DFT results

Q: What does r²SCAN on HSE06 geometries give for B on N's site in h-BN (P63/mmc) (at the measured lattice, charge -1, spin 1/2, about C3v symmetry)?
A: The total boron spin population is 0.82 electrons and the total nitrogen spin population is 0.18 electrons.

Task: estimate the HSE06 result for a defect pair of a Cl-on-C substitution and a B-on-Si substitution in 4H-silicon carbide (4H polytype, C(h) and Si(k) sites, q = +1, S = 1/2, ~C1).
Answer: total boron spin population 0.02 electrons, total carbon spin population 0.27 electrons, total chlorine spin population 0.02 electrons and total silicon spin population 0.69 electrons